DFT results

Task: estimate the HSE06 result for Zr3CrSe8 [P-3m1].
Answer: total magnetic moment per atom 0.25 μB per atom

Q: What does r²SCAN+D3(BJ) give for ZrW2MoSe3S5 [Pm] (+1% uniaxial strain along [100], other dimensions held)?
A: The electronic DOS in a window of about ±0.4 eV centered on the Fermi energy is 0.250 states/eV per atom, the ΔE vs. the undeformed cell is 1.090 meV atom⁻¹ and the longitudinal stress in uniaxial tension (+) or compression (−) is 1.890 GPa.